1. GaVO4 [I-4]: PBEsol (remark: without LO-TO splitting) highest Γ-point phonon frequency 984 cm-1
2. Al<sub>3</sub>PAs<sub>2</sub> [P3m1, trigonal]: r²SCAN length of lattice vector a 3.965 Å, c-axis lattice parameter 9.714 Å, mass per unit volume 3.287 g cm⁻³, mean nearest-neighbour (NN) spacing 2.412 Å, minimum first-shell distance around As 2.439 Å, largest As–ligand distance in the first coordination shell 2.456 Å